First-principles data

At the DFT (r2SCAN) level, an O atom (neighbours In at 2.05 Å (which has 4 O), In at 2.07 Å (5 O), In at 2.11 Å (5 O); 2.75 Å from the defect) at an O vacancy (charge 0; the missing O was bonded to 3 In; nearest metals In at 1.9 Å, In at 2.5 Å, In at 2.5 Å, In at 3.1 Å and In at 3.3 Å) in a-In-Zn-O (cation ratio In:Zn = 5:1) (remark: not checked against measurements; a learned potential made the glass; it may ionize in a larger cell; with the core hole its sign may differ) shows an initial-state contribution to the O 1s binding energy shift from the average over O atoms in the defect-free film of -0.34 eV and an initial-state O 1s core-level shift (CLS) from the same atom's binding energy in the pristine structure of -0.42 eV.
At the harmonic transition-state theory on optB88-vdW//rev-vdW-DF2 level, Al(C2H5)3F* → Al(C2H5)2F* + C2H5* on Al-terminated Al3Ta(110) (remark: the same calculation in rev-vdW-DF2 missed its lab check on barriers) shows a 200 °C forward rate constant, log10(k/s⁻¹) of 7.2, a 300 °C forward rate constant, log10(k/s⁻¹) of 8.3, a 400 °C forward rate constant, log10(k/s⁻¹) of 9.0 and a 300 °C reverse rate constant per site at unit coverages, log10(k/s⁻¹) of 6.0.